First-principles data

1. initially bare amorphous InGaZnO4 surface with O replaced by 2 F (3.4 per nm²), recoil ejection of ZnF from the surface, kick along the outward normal to the group ZnF as a whole with ligands that it shared with its neighbours, which has 2 Zn-O, 2 Zn-F and 1 F-Ga bonds to the surface and whose Zn lies 1.20 Å below the highest atom, 1.16 nm² cell at 0 K, one trajectory after a recoil of 7.585 eV, the departing fragment being the kicked atoms with any ligands that hung on them, less any that have broken away: r2SCAN molecular dynamics (remark: may be off, as the trajectory didn't conserve energy well; a learned potential made the glass) m_sph of the departing fragment at t = 150.21 fs 0.00 Bohr magnetons, m_sph of the departing fragment at t = 192.12 fs 0.00 Bohr magnetons
2. fluorinated α-Al2O3(0001) slab with 15.3 nm⁻² bridging F, recoil ejection of Al from the surface, kick along the outward normal to the Al atom, which has 6 Al-O bonds to the surface and lies 2.89 Å below the highest atom, 1.37 nm² cell at 0 K, one trajectory after a recoil of 16.96 eV, the departing fragment being the kicked atoms with any ligands that hung on them, less any that have broken away: r2SCAN molecular dynamics m_sph of the departing fragment at t = 50.58 fs 0.00 Bohr magnetons, m_sph of the departing fragment at t = 80.56 fs 0.00 Bohr magnetons, m_sph of the departing fragment at t = 107.56 fs 0.00 Bohr magnetons, m_sph of the departing fragment at t = 128.56 fs 0.00 Bohr magnetons, m_sph of the departing fragment at t = 143.55 fs 0.00 Bohr magnetons